Simulation summary

Formula; Space group; Case; Theory; Surface energy [J/m²]
(110)-oriented Heusler AlHfPd₂ surface; -; top layer AlHfPd2, then AlHfPd2; r²SCAN; 1.59
(011)-oriented In₃Ir surface; Pnma; top layer In, then In and Ir; r²SCAN; 0.75
CdZnSe2; P-4m2; (112) surface, ending in Se over CdZn; r²SCAN+rVV10; 0.49
(010)-oriented CrFeY₂O₆ surface; P2₁/c; top layer 2 O, then Y; r²SCAN+U; 1.55
(001)-oriented YLiSiO₄ surface; P2₁/c; top layer O, then O and Li; r²SCAN; 1.30
(110)-oriented Sc₂Cu₂O₅ surface; Pna2₁; top layer CuO, then half a plane of Sc₂O₂ and ScO₃; r²SCAN; 1.18
Ca2MgO3; P-3m1; (10-12) surface, ending in Ca2MgO3 over Ca2MgO3; r²SCAN; 0.77
behierite (TaBO₄); -; (112)-oriented surface, top layer O, then O and TaB; r²SCAN; 1.10